Calculated properties

r2SCAN meta-GGA predicts that orthorhombic Ta3N5 (space group Imm2) (biaxially strained by +1.5% in the (001) plane) has a directionally averaged hole effective mass (harmonic mean) of 1.298 m_0, an E_strained − E_unstrained of 8.388 meV atom⁻¹ and a direction-averaged in-plane stress σip (positive for tension) of 7.901 GPa.
r2SCAN meta-GGA predicts that rhombohedral Na2BiSbO6 (space group R3) (biaxially strained by -0.5% in the (0001) plane) (remark: doubtful) has a directionally averaged hole effective mass (harmonic mean) of 6.351 m_0.
DFT (PBEsol) predicts that a 2D form of In6Se5S (uniaxially strained by +1% along a shortest lattice vector) (remark: doubtful) has a directionally averaged hole effective mass (harmonic mean) of 3.705 m_0.
DFT-LDA predicts that rhombohedral GeSb2S2Te2 (space group R3m) (biaxially strained by +2% in the (0001) plane) has a directionally averaged hole effective mass (harmonic mean) of 0.294 m_0, an E_strained − E_unstrained of 5.750 meV atom⁻¹ and a direction-averaged in-plane stress σip (positive for tension) of 1.809 GPa.
rev-vdW-DF2 predicts that rhombohedral Sn2HfZrO6 (space group R3m) (pressurized to 6 GPa) has a directionally averaged hole effective mass (harmonic mean) of 0.798 m_0.
r²SCAN+D3(BJ) gives monoclinic CuP2SbSe6 (space group C2) a directionally averaged hole effective mass (harmonic mean) of 0.650 m_0.
DFT-LDA predicts that ZnAl2SiO6 (space group P-3m1) (at 4.5 GPa) has a directionally averaged hole effective mass (harmonic mean) of 1.361 m_0.
DFT (PBE) predicts that rhombohedral Zn2SnGeO6 (space group R3) (biaxially strained by -1.5% in the (0001) plane) has a directionally averaged hole effective mass (harmonic mean) of 2.470 m_0, an E_strained − E_unstrained of 5.804 meV atom⁻¹ and a direction-averaged in-plane stress σip (positive for tension) of -5.846 GPa.
DFT (PBEsol) predicts that LaPb2TaO6 (space group C2/m) (-3% biaxial strain in the (001) plane) has a directionally averaged hole effective mass (harmonic mean) of 0.838 m_0, an E_strained − E_unstrained of 13.65 meV atom⁻¹ and a direction-averaged in-plane stress σip (positive for tension) of -4.838 GPa.
DFT (PBE) predicts that rhombohedral Sc4InN5 (space group R-3m) (biaxially strained by -1% in the (0001) plane) has a directionally averaged hole effective mass (harmonic mean) of 0.396 m_0, an E_strained − E_unstrained of 3.555 meV atom⁻¹ and a direction-averaged in-plane stress σip (positive for tension) of -4.661 GPa.
PBE+D3(BJ) gives rhombohedral In3AlPAs3 (space group R3m) (biaxially strained by -0.75% in the (0001) plane) a directionally averaged hole effective mass (harmonic mean) of 0.092 m_0.
GLLB-SC predicts that α-quartz GeO2 (space group P3121) (remark: doubtful) has a directionally averaged hole effective mass (harmonic mean) of 4.671 m_0.